compound & space group & case & method & remark & result \\
\hline
ZrVSi$_2$ & Pmc2$_1$ & lattice parameters set to ZrTiSi$_2$ values & revTPSS & - & density of electronic states g(E) within roughly 0.2 eV on either side of the Fermi level 0.664 states/eV per atom \\
W$_2$Ga$_2$BC & Amm2 & - & revPBE & - & density of electronic states g(E) within roughly 0.2 eV on either side of the Fermi level 0.441 states/eV per atom \\
BaSrHfNbO$_6$ & F$\bar{4}$3m & - & SCAN & - & density of electronic states g(E) within roughly 0.2 eV on either side of the Fermi level 0.221 states/eV per atom \\
FeCo$_3$Ni & R3m & - & r2SCAN+rVV10 & - & density of electronic states g(E) within roughly 0.2 eV on either side of the Fermi level 0.794 states/eV per atom; spin polarisation of the electronic states near the Fermi level -67.22 %; largest local magnetic moment (spin contribution) 2.827 μB \\
LaLi2In & Fm-3m & at 0.5 GPa & PBEsol & - & density of electronic states g(E) within roughly 0.2 eV on either side of the Fermi level 0.271 states/eV per atom; mean Fermi speed 3.741 10⁵ m/s \\
Cu2PdH2 & I4/mmm & on the lattice of Li2PdH2 & PBEsol & - & density of electronic states g(E) within roughly 0.2 eV on either side of the Fermi level 0.237 states/eV per atom; ħω_p (directional average) 4.673 eV; unscreened plasma energy in the basal plane 5.123 eV; c-axis unscreened plasma energy 3.608 eV; (ρλ)_avg over directions 14.37 10⁻¹⁶ Ω m²; basal-plane resistivity scaling figure of merit (ρ$_{0λ}$) 11.27 10⁻¹⁶ Ω m² \\
tungsten mononitride & P6$_3$mc & lattice parameters set to NbN values & BLYP & - & density of electronic states g(E) within roughly 0.2 eV on either side of the Fermi level 0.836 states/eV per atom; mean Fermi speed 2.998 10⁵ m/s \\
TaZrRuN$_3$ & P$\bar{6}$ & - & r2SCAN & - & density of electronic states g(E) within roughly 0.2 eV on either side of the Fermi level 0.536 states/eV per atom \\
TiNiCoAl & P4mm & lattice parameters set to TiRhCoAl values & PBE & - & density of electronic states g(E) within roughly 0.2 eV on either side of the Fermi level 0.729 states/eV per atom; mean Fermi speed 2.784 10⁵ m/s; spin polarisation of the electronic states near the Fermi level 13.33 %; largest local magnetic moment (spin contribution) 0.864 μB; ħω_p (directional average) 3.806 eV; unscreened plasma energy in the basal plane 4.019 eV \\
MnFe3 & P4/mmm & +2% biaxial strain in the (100) plane & PBEsol & - & density of electronic states g(E) within roughly 0.2 eV on either side of the Fermi level 1.007 states/eV per atom; mean Fermi speed 2.577 10⁵ m/s; spin polarisation of the electronic states near the Fermi level 41.17 %; largest local magnetic moment (spin contribution) 2.343 μB; elastic strain energy 7.872 meV atom⁻¹; ⟨σ$_∥$⟩ (tension positive) 5.683 GPa \\
Ti4ZnSiC2 & P-6m2 & - & PBE & - & density of electronic states g(E) within roughly 0.2 eV on either side of the Fermi level 0.496 states/eV per atom \\
stannous telluride & R$\bar{3}$m & - & SCAN & doubtful & density of electronic states g(E) within roughly 0.2 eV on either side of the Fermi level 0.053 states/eV per atom \\
PtRu$_3$ & R$\bar{3}$m & - & PBE & - & density of electronic states g(E) within roughly 0.2 eV on either side of the Fermi level 0.989 states/eV per atom; mean Fermi speed 5.234 10⁵ m/s \\
W6PtAl & Pm-3 & - & PBE & - & density of electronic states g(E) within roughly 0.2 eV on either side of the Fermi level 0.417 states/eV per atom \\
AuCr$_2$FeO$_4$ & C2/m & - & AM05 & - & density of electronic states g(E) within roughly 0.2 eV on either side of the Fermi level 0.479 states/eV per atom; spin polarisation of the electronic states near the Fermi level -96.77 %; largest local magnetic moment (spin contribution) 3.046 μB \\
TiWAl$_6$ & C2/m & uniaxial [010] strain of +1.5% & PBEsol & - & density of electronic states g(E) within roughly 0.2 eV on either side of the Fermi level 0.285 states/eV per atom; elastic strain energy 1.977 meV atom⁻¹; longitudinal stress in uniaxial tension (+) or compression (−) 2.751 GPa \\